The (100) surface of MgHgZnS3 in Imm2 (7.9 Å film) was studied in HSE12s, where its electron affinity equals 3.89 eV. Within r2SCAN meta-GGA, the (11-20) surface of CsIrS2 in P63/mmc (7.5 Å film) is found to have an electron affinity of 2.24 eV. Within HISS, the (100) surface plane of tetragonal AgPbSeF in No. 129 (film thickness 12.3 Å) is found to have an electron affinity of 3.08 eV. Within TASK, the (010) surface plane of monoclinic CaLaAgTe3 in No. 11 (film thickness 8.7 Å) is found to have an electron affinity of 2.94 eV. Within HSEsol, the (010) surface plane of monoclinic Cd3O2S in No. 9 (film thickness 5.7 Å) is found to have an electron affinity of 4.31 eV. The (100) surface of Mg2CdZn2Te5 in I-4m2 (8.9 Å film) was studied in AM05, where its electron affinity equals 3.28 eV. Within optB88-vdW, the (11-20) surface plane of trigonal K2AgCoH6 in No. 164 (film thickness 8.4 Å) is found to have an electron affinity of 2.42 eV. The (001) surface plane of monoclinic MgGaAs in No. 5 (film thickness 22.5 Å) was studied in HISS+SOC, where its electron affinity equals 2.94 eV. The (110) surface plane of orthorhombic Hg2SeTe in No. 31 (film thickness 12.0 Å) was studied in r2SCAN meta-GGA (remark: doubtful: the cells may differ in a second way, such as a distortion that only some of them made, so their differences needn't come from the stated change), where its electron affinity equals 4.23 eV. Within BLYP, the (010) surface plane of monoclinic VMoO5 (vanadyl molybdate) in No. 8 (film thickness 3.7 Å) is found to have an electron affinity of 4.88 eV. Within HSE12s, a nanosheet of monoclinic As2O3 (diarsenic trioxide) in No. 5 (1-layer slab) is found to have an electron affinity of 1.42 eV. A neutral selenium vacancy (next to 2 Ge and 1 Sn) in a sheet of Ge6SnSe8 (30 atoms/cell) was studied in HSE06 hybrid DFT, where its electron affinity equals 4.31 eV. The (100) surface of Y2Sc2AlN5 in C2/m (18.8 Å film) was studied in r2SCAN meta-GGA, where its electron affinity equals 2.68 eV. A nanosheet of VPt3S2Se6 was studied in HISS, where its electron affinity equals 4.85 eV. Within r2SCAN+rVV10, chlorine replacing bromine (next to 3 Mn) in a sheet of PbMn2Br6 (substitution level 1/18) is found to have an electron affinity of 3.70 eV. Within r2SCAN meta-GGA, the (001) surface plane of alpha-cristobalite silicon dioxide (film thickness 8.8 Å) is found to have an electron affinity of 4.03 eV. As measured, SiO2 (phase not stated) has an electron affinity of 0.9 eV. The (11-20) surface of GdZnPO in R-3m (7.8 Å film) was studied in r2SCAN meta-GGA, where its electron affinity equals 2.65 eV. A neutral selenium vacancy (site 2 of 3) in a sheet of WMoSSe3 (36 atoms/cell) was studied in HISS (remark: doubtful), where its electron affinity equals 4.36 eV. The (100) surface plane of tetragonal Rb2PBr5 in No. 107 (film thickness 15.4 Å) was studied in DFT (PBEsol), where its electron affinity equals 3.46 eV. Within r2SCAN meta-GGA, the (100) surface of AgIn2PSe2 in I-4m2 (8.4 Å film) is found to have an electron affinity of 4.58 eV. The (101) surface plane of tetragonal Tl2MnCl2Br4 in No. 139 (film thickness 11.4 Å) was studied in HISS, where its electron affinity equals 6.27 eV. Within HISS, the (100) surface plane of orthorhombic Si2CSn in No. 42 (film thickness 9.2 Å) is found to have an electron affinity of 4.00 eV. The (100) surface plane of triclinic ScSeS in No. 2 (film thickness 3.7 Å) was studied in DFT (PBEsol), where its electron affinity equals 4.51 eV. Within DFT (PBEsol), the (010) surface plane of orthorhombic Pb2CdSe2Te in No. 71 (film thickness 12.1 Å) is found to have an electron affinity of 4.18 eV. The (010) surface plane of orthorhombic MgZnSe2 in No. 26 (film thickness 14.2 Å) was studied in PBEsol+D3, where its electron affinity equals 3.85 eV. The (11-20) surface plane of rhombohedral OsTlO3 in No. 148 (film thickness 8.2 Å) was studied in HSE06 hybrid DFT, where its electron affinity equals 4.33 eV. Indium replacing calcium in a sheet of CaTlBr3 (substitution level 1/6) was studied in r2SCAN+D4, where its electron affinity equals 4.32 eV. A nanosheet of monoclinic Hf2SnSe5Te in No. 8 (1-layer slab) was studied in MS-PBEl (remark: doubtful), where its electron affinity equals 5.26 eV. A nanosheet of monoclinic IrPS3Se in No. 12 (2L) was studied in rev-vdW-DF2, where its electron affinity equals 4.37 eV. The (100) surface plane of orthorhombic Si2GeSn in No. 40 (10.0 Å thick hydrogen-passivated film) was studied in HLE17, where its electron affinity equals 4.67 eV. A nanosheet of rhombohedral HfSn2Se6 in No. 148 (1-layer slab) was studied in r2SCAN+D3(BJ), where its electron affinity equals 5.71 eV. Within TM, the (001) surface plane of monoclinic Ga4SiO8 in No. 12 (film thickness 15.1 Å) is found to have an electron affinity of 5.31 eV.